BaNiPF [P4/nmm], -0.8% biaxial strain in the (001) plane by PBEsol+DMFT => calculated VBM–CBM gap 0.00 eV